Simulation summary

| Compound | Case | Functional | Remark | Hf 4f7/2 XPS binding energy referred to the vacuum level of the surface before adsorption and calibrated to a single measured peak [eV] |
|---|---|---|---|---|
| am-InGaZnO4 with a surface OH concentration of 6.9 per nm² | Hf atom (bonded to 3 N and 5 C, and to O of the surface) of intact adsorbed HfCp(NMe2)3, coverage 0.86 per nm² | r2SCAN ΔSCF on r2SCAN+rVV10 geometries | its lab check passed, but had no case like this; one small patch, and a learned potential made the glass; the surface is metastable, as it has a lower form; its calibration, in a metal, may not carry over; less sure for a transition metal in a compound | 20.87 |